First-principles data

| Crystal | Space group | System | Method | Result |
|---|---|---|---|---|
| Ag3AsS4 (silver thioarsenate) | Pmn2_1, orthorhombic | Zn dopant on an Ag site (Zn_Ag) (site 2 of 2), 1 in 12 | r2SCAN meta-GGA | a-axis length 7.858 Å; unit-cell parameter b 6.820 Å; lattice constant c 6.640 Å; average distance from the dopant site to its 4 nearest neighbors 2.356 Å; relative change in volume per atom -1.644 % |
| (100) CdMgTe2 surface | Pmn2_1, orthorhombic | 11.4 Å film | optB88-vdW | ionization energy 5.7 eV |
| FeNiZn2 | P4/mmm, tetragonal | - | PET-OMat-S (machine-learned potential) | elastic constant C44 93.10 GPa; Poisson's ratio from the Hill-averaged bulk and shear moduli 0.301; vL (polycrystal) 5.107 km s⁻¹; aggregate shear-wave velocity VS 2.726 km s⁻¹; ΘD (elastic) 392.1 K |
| Cd4HgTe6Zn | Cm, monoclinic | - | HSE06 hybrid DFT | theoretical largest energy gap near the Fermi level 1.205 eV; theoretical energy of the lowest unoccupied state relative to the highest occupied state 1.205 eV |
| Rb2LiCrI6 | - | (10-10) film, about 14 Å thick (on the ordered crystal's own axes), with Br for the outermost I | DFT (PBEsol) | conduction band minimum below the vacuum level 3.9 eV |
| Cs2Hg3Ge2S8 | P-1 | neutral H interstitial, 30-atom cell | DFT (PBEsol) | maximum atomic displacement in the host lattice 0.772 Å |
| Ti2Ni2Zn3 | R-3m | Co substituting for Ni, 1 in 8 | r2SCAN+rVV10 | DOS near EF (about ±0.4 eV) 0.450 states/eV per atom |
| Au5CuMg4 | P4/mmm, tetragonal | - | LAK | DOS near EF (about ±0.4 eV) 0.258 states/eV per atom |